Simulation summary

amorphous-phase Al₃O₃N, one N2 molecule by transition-state theory on rev-vdW-DF2 on r²SCAN+rVV10 geometries (remark: not checked against measurements; a learned potential made the glass; for the intact gas, which may also react with the glass; uncertain by an order of magnitude or more; a real film may be far more permeable; in some cells the gas is partly an ion, which semilocal DFT favours, or one of the path's saddles is unconfirmed, so the barrier may be too low, or a lower path may be missing) → log10 of the permeability in mol/(m s Pa) (dilute gas, 25 °C, median over 5 cells) -100.5, log10 of the permeability in mol/(m s Pa) (dilute gas, 200 °C, median over 5 cells) -69.2, log10 of the permeability in mol/(m s Pa) (dilute gas, 400 °C, median over 5 cells) -53.3
amorphous In-Ga-Zn oxide (In:Ga:Zn = 3:2:1), O atom (bonded to 2 In and 1 Zn at 1.90 to 2.10 Å), defect-free, quenched sample 6 by HSE06 on r²SCAN geometries (remark: such values missed their lab check; a learned potential made the glass) → quadrupole coupling C_Q of ¹⁷O 4.71 MHz
an SnS-type monolayer of SnGeTe2 (Ge and Te above, Sn and Te below), relaxed from a polar start by DFT (PBEsol) (remark: not checked against measurements) → valence band maximum relative to the vacuum above -4.277 eV, conduction band minimum relative to the vacuum above -3.599 eV
amorphous In-Ga-Zn oxide (In:Ga:Zn = 2:3:1), O atom (neighbours Ga at 1.85 Å (which has 4 O), In at 2.10 Å (6 O), In at 2.12 Å (5 O)), defect-free, quenched sample 4, 1 eV broadening, energy scale calibrated to ZnO's measured peak by r²SCAN with a full core hole (remark: not checked against measurements; a learned potential made the glass) → peak cross-section of the O K-edge absorption (1st of 4 peaks) 0.77 Mb, peak cross-section of the O K-edge absorption (2nd of 4 peaks) 0.69 Mb, peak cross-section of the O K-edge absorption (3rd of 4 peaks) 0.93 Mb, peak cross-section of the O K-edge absorption (4th of 4 peaks) 0.35 Mb
(2×2)-O/Ir(111), 0.25 ML in fcc hollow sites, band of the C-H stretch of CH bonded to two C and Ir (the lower in wavenumber of 2 such; one mode per cell) at the reacting site after the step RuCp2 → Ru(C5H5)* + C5H5*, 1.0 nm² cell by r²SCAN+rVV10 (remark: such values missed their lab check in r2SCAN+rVV10; the product may have lower forms) → harmonic wavenumber 3123 cm-1, anharmonic wavenumber (Morse estimate) 2992 cm-1, harmonic wavenumber with D in place of H 2302 cm-1
hydroxylated α-cristobalite SiO₂(101) (single silanols, 4.9 OH/nm²), band of the bend of OH bonded to Si (mixed with the Si-O stretch of OH bonded to Si; motion of the slab's own bonds; one mode per cell) at the reacting site before the step O-SiMe3* + SiH2(NEt2)2 → O-SiH2(NEt2)* + SiMe3(NEt2) (earlier: SiMe3(NMe2) binds at O-H and loses NMe2 as HNMe2), 1.6 nm² cell by DFT (PBEsol) (remark: not checked against measurements; rough, from few k-points) → infrared intensity (per cell, summed over both in-plane directions) 82 km/mol
bare (111)-oriented Rh, loss peak (mostly the C-H stretch of CH3 bonded to C; the lower in wavenumber of 2 such) in the infrared difference spectrum (after less before, reacting groups only, field normal to the surface, 20 cm-1 line width) of the step Et* + H* → C2H6 (earlier: C2H6 dissociates at a bond to H), 1.0 nm² cell by r²SCAN+rVV10 (remark: not checked against measurements; the product may have lower forms) → infrared intensity lost (per cell, as that of one line of the same height) 16 km/mol
monoclinic HfO₂, nitrogen–sulfur complex (N_{O}–S_{O}), charge 0, spin 1/2, on the O site with 4 Hf at a mean 2.20 Å and the O site with 3 Hf at a mean 2.08 Å, about C1 symmetry, nucleus: Hf with 6 O at 2.04 to 2.27 Å and 1 S at 2.43 Å, 4.15 Å from the atom with the most spin by DD-PBE0 on HSE06 geometries (remark: this charge is never the stable one; the isotropic part lacks core polarization) → isotropic ¹⁷⁷Hf hyperfine coupling a 16.0 MHz, axial ¹⁷⁷Hf hyperfine coupling b (A∥ = a + 2b) 1.78 MHz
InGaZnO4 (R3m) with Sr on 11.1% of the Zn sites (1.4×10²¹ cm⁻³), crystal with Ga and Zn in separate layers, periodic array of neutral dopants, at the undoped r2SCAN lattice, no spin-orbit coupling by r2SCAN meta-GGA (remark: not checked against measurements) → band velocity relative to the undoped band's (corrected for the array's band folding, conduction band, at the level that one electron per dopant would reach) 1, spectral weight kept by the unfolded band (conduction band, at the level that one electron per dopant would reach) 95 %, share of the band on Sr (conduction band, at the level that one electron per dopant would reach) 0.4 %, share of the band on the replaced atom before doping (conduction band, at the level that one electron per dopant would reach) 0.8 %
Ge dangling bond backed by Ge_2O, with added NH₂, in the interface region of GeO₂ on a Ge(001) substrate, 0.8 Å into the Ge from interface 1 by HISS (remark: one site in one model; the site was built around H, so may be tight; a lower structure may be missing; the passivant also bonds to other atoms; its depth differs with its charge; not checked against measurements) → binding energy (positive if bound) relative to a free NH2 radical (charge 0 before and after) 3.40 eV, binding energy (positive if bound) relative to a free NH2 radical (Fermi level at the VBM of Ge) 3.33 eV, binding energy (positive if bound) relative to a free NH2 radical (Fermi level at mid-gap of Ge) 3.40 eV, binding energy (positive if bound) relative to a free NH2 radical (Fermi level at the CBM of Ge) 2.99 eV
surface reaction Al(CH₃)₂(ads) + RuCl₂(CO)₃(ads) → Al(CH₃)₂Cl(ads) + RuCl(CO)₃(ads) on Al/Ru-terminated RuAl(110) by optB88-vdW//rev-vdW-DF2 (remark: the same calculation in rev-vdW-DF2 missed its lab check; the saddle is only one stage's, and another may be higher; the barrier may be too low, as DFT didn't follow the whole path; the barrier may be far too high, as the path may not begin at the reactant's lowest pose; DFT didn't follow the whole path) → activation barrier from the separately adsorbed reactants 2.26 eV
dimerized (100) face of Si₀.₅Ge₀.₅, each dimer carrying OH on its silicon atom and H on its germanium atom, with the OH groups zigzagging from side to side along the row, C atom (in C8H25N4Zr; bonded to 3 H and N; one of 8 alike) of reacted Zr(NMe2)4 (turned into C8H25N4Zr (with H from the slab, on O)), coverage 0.82 per nm² by r²SCAN on r²SCAN+rVV10 geometries (remark: one random arrangement of the alloy; other products may be lower) → Bader charge of C (ground state) 0.31 e, Bader charge of C (with the core hole, counting its charge) -0.80 e, adsorbate's gain of Bader electrons with the core hole (which overstates the charge transfer) 0.08, range of the initial-state C 1s shifts over the like atoms (highest less lowest) 0.54 eV
ZrSiO₄ (space group I4₁/amd), aluminum–yttrium complex (Al_{Si}–Y_{Zr}), charge -1, spin 1/2, about Cs symmetry, nucleus: Si with 4 O at 1.61 to 1.63 Å, 4.02 Å from the atom with the most spin by PBEsol on HSE06 geometries → net spin on the atom (in its Voronoi cell) 0.000 electrons
β-Si3N4(0001) with 6.0 NH2 and 6.0 NH per nm², band of the scissor of NH2 bonded to Si (7 modes per cell) at the reacting site before the step N-H* + HfI4 → N-HfI3* + HI, 1.5 nm² cell by r²SCAN+rVV10 (remark: such values missed their lab check in r2SCAN+rVV10) → harmonic wavenumber (intensity-weighted mean) 1536 cm-1, harmonic wavenumber with D in place of H 1155 cm-1
a Si dangling bond (backed by three C) near the interface of SiO2 on the polar faces of 4H-SiC, 0.8 Å into the 4H-SiC from interface 1, the Si face, (0001), of 4H-SiC against SiO2, total charge 0, reaction: Si• + H2S → Si-SH + H by r²SCAN + harmonic transition-state theory (remark: one path at one site in one model; more than one step, with one saddle converged; only H's modes are counted; no tunnelling; not checked against measurements) → kinetic isotope effect on the forward rate, hydrogen over deuterium (at 125 °C) 4.9, kinetic isotope effect on the forward rate, hydrogen over deuterium (at 400 °C) 2.5
Hf(N(CH3)2)4 on the bare (100) surface of TaC, coverage 0.78 per nm², intact by rev-vdW-DF2 (remark: the same calculation in r2SCAN+rVV10 missed its lab check) → adsorption energy (negative if bound) -3.17 eV
transition state of the gas-phase oxidative addition MoHCp(CO)2 + CH4 → MoH2(CH3)Cp(CO)2, singlet path by ωB97X-D3(BJ) → magnitude of the imaginary frequency 805 cm-1, C-H distance (additional bond between the two reactants) 1.91 Å, C-H Mayer bond order (additional bond between the two reactants) 0.13, total Hirshfeld charge on the first reactant's atoms 0.06 e
amorphous ternary oxide containing gallium and zinc in a mole ratio of 1 to 1, O atom (bonded to 2 Ga and 1 Zn; 2.62 Å from the defect) at interstitial H (charge -1; as a hydroxyl; nearest metals Ga at 2.5 Å, Ga at 2.6 Å, Zn at 2.6 Å, Zn at 2.9 Å and Zn at 3.4 Å) by HSE06 on r²SCAN geometries (remark: such values missed their lab check; a learned potential made the glass; metals trap two of the electrons; includes a lasting rearrangement of the glass) → quadrupole coupling C_Q of ¹⁷O 6.14 MHz
gaseous MoCl2(NMe2), name: dichloro(dimethylamido)molybdenum by binary-encounter-Bethe (BEB) theory on G0W0 levels//ωB97X-D3(BJ) (remark: not checked against measurements) → total electron-impact ionization cross section at 70 eV 21.0 Å², total electron-impact ionization cross section at 100 eV 20.2 Å², total electron-impact ionization cross section at 200 eV 15.8 Å², total electron-impact ionization cross section at 500 eV 9.18 Å², total electron-impact ionization cross section at 1000 eV 5.54 Å²
reaction AlH2(N(CH3)2)* → AlH(N(CH3)2)* + H* on Al-terminated D023-ZrAl3(110) by rev-vdW-DF2 → Al-H distance in the transition state (breaking bond) 3.27 Å, magnitude of the transition state's imaginary frequency (rigid slab) 281 cm-1, net Bader charge on the adsorbate in the transition state -1.21 e, zero-point correction to the forward barrier -0.06 eV
Si(001) 2x1 (rest of the surface covered with Cl), reaction GeH3SiH3(g) → GeH2SiH3* + H* (dissociative adsorption) at the two atoms of one dimer (bare Si and bare Si), 2.36 nm² cell by transition-state theory on rev-vdW-DF2//r²SCAN+rVV10 (remark: r2SCAN+rVV10 missed its lab check on barriers) → log10 of the rate constant of crossing the barrier in s⁻¹ (from the adsorbed state, 800 °C) 10.9, log10 of the rate constant of crossing the barrier in s⁻¹ (from the adsorbed state, 1000 °C) 11.1
β-Ga₂O₃ (space group C2/m), iron–indium complex (Fe_{Ga}–In_{Ga}), charge +1, spin 2, on the Ga site with 6 O at a mean 2.00 Å and the Ga site with 6 O at a mean 2.00 Å, about C1 symmetry, nucleus: Fe with 6 O at 1.82 to 2.10 Å, part of the defect and with the most spin by PBEsol on HSE06 geometries (remark: transition-metal guests' couplings missed their lab check; the ground state is unsure; the orbital term is left out, and may be large) → isotropic ⁵⁷Fe hyperfine coupling a -14.4 MHz, axial ⁵⁷Fe hyperfine coupling b (A∥ = a + 2b) 3.61 MHz
parallel bilayer of CdI2-type ZnBr2 on GaSe in AbbA BcA stacking, sites lettered from the bottom, anions in capitals, strained to a common lattice by rev-vdW-DF2 (remark: not checked against measurements; sensitive to the choice of valence shells) → interlayer spacing between the facing atomic planes 3.252 Å
amorphous In-Ga oxide (In:Ga = 2:1), In atom (bonded to 7 O at 2.17 to 2.39 Å), defect-free, quenched sample 5 by r2SCAN meta-GGA (remark: such values missed their lab check, which had only other elements; a learned potential made the glass) → quadrupole coupling C_Q of ¹¹⁵In 136 MHz, field-gradient asymmetry η 0.51
the reaction SiH2Cl2* → SiHCl2* + H* on Co/Si-terminated CoSi(100) precovered with 3.2 Me-amd per nm², 1.56 nm² cell, Me-amd: N,N'-dimethylacetamidinate by optB88-vdW//rev-vdW-DF2 (remark: not checked against measurements; it may split as it lands; the layer rearranges into a lower form than its reference; the layer has a lower arrangement that the search missed) → reaction energy (each species adsorbed separately) -0.41 eV
amorphous In-Ga-Zn-O (In:Ga:Zn = 1:3:6), In atom (neighbours O at 2.05, 2.07, 2.13, 2.16 and 2.17 Å; nearest metal Ga at 3.07 Å), defect-free, quenched sample 8 by HSE06 ΔSCF on r²SCAN geometries (remark: not checked against measurements; a learned potential made the glass) → core-level In 3d binding-energy shift (relative to its element's mean in the defect-free film) -0.30 eV
TiBr₃–Br bond-breaking step TiBr₄* → TiBr₃* + Br* on Al-terminated Al₃Ti(110) with 5.7 C₂H₅ nm⁻² preadsorbed, 1.4 nm² cell by r²SCAN+rVV10//rev-vdW-DF2 (remark: the same calculation in rev-vdW-DF2 missed its lab check on clean surfaces' barriers; the barrier may be too high, as the path starts above the reactants' lowest state; the program warned about an electronic state; the layer rearranges into a higher form than its reference, and a lower one may exist; only an estimate, as no saddle converged) → activation barrier from the adsorbed reactant 0.83 eV, energy of the transition state relative to the gas-phase reactant 0.41 eV
gaseous WCl3Br, name: bromotrichlorotungsten by binary-encounter-Bethe (BEB) theory on G0W0 levels//ωB97X-D3(BJ) (remark: not checked against measurements) → electron-impact ionization rate coefficient (Maxwellian electrons, kT = 2 eV) 5.8e-16 m³/s, electron-impact ionization rate coefficient (Maxwellian electrons, kT = 3 eV) 4.6e-15 m³/s, electron-impact ionization rate coefficient (Maxwellian electrons, kT = 5 eV) 2.9e-14 m³/s, electron-impact ionization rate coefficient (Maxwellian electrons, kT = 10 eV) 1.5e-13 m³/s
indium gallium zinc oxide (InGaZnO₄) (space group P2/m), gold at the gallium position, Ga and Zn ordered in rows, charge -1, spin 1/2, about Cs symmetry, nucleus: Ga with 5 O at 1.91 to 1.97 Å, 3.12 Å from the atom with the most spin by HSE06 hybrid DFT (remark: the isotropic part lacks core polarization) → principal ⁶⁹Ga hyperfine value (smallest in size) -22.8 MHz, principal ⁶⁹Ga hyperfine value (middle in size) -24.2 MHz, principal ⁶⁹Ga hyperfine value (largest in size) -24.8 MHz
tantalum aluminum carbide (Ta₂AlC) (space group P6₃/mmc), V_Ta–B complex, B next to 2 Al and 4 Ta, one Al atom moved from its own site to a site of Ta by r2SCAN meta-GGA → shortest B-Al distance 2.49 Å, shortest B-Ta distance 2.56 Å, distance of B from the nearest ideal Al site (a vacated one) 0.83 Å
BP (space group F4̄3m), cleavage fracture on (110) planes, cut between atomic planes 1.60 Å apart, with B and P outermost on both sides by r2SCAN meta-GGA → density of broken bonds 13.8 per nm², longitudinal elastic stiffness along the plane's normal 416 GPa
the gas-phase ligand exchange AlF3 + Ga(CH3)3 → Al(CH3)F2 + Ga(CH3)2F by collision-limit rate theory on ωB97M-V//ωB97X-D3(BJ) (remark: not checked against measurements; no saddle was found, and the real rate may be far lower; the pair may be trapped as a complex) → log10 of an upper bound on the rate constant in cm³ molecule⁻¹ s⁻¹ (100 °C, high-pressure limit) -12.7, log10 of an upper bound on the rate constant in cm³ molecule⁻¹ s⁻¹ (200 °C, high-pressure limit) -11.7, log10 of an upper bound on the rate constant in cm³ molecule⁻¹ s⁻¹ (300 °C, high-pressure limit) -11.1, log10 of an upper bound on the rate constant in cm³ molecule⁻¹ s⁻¹ (400 °C, high-pressure limit) -10.7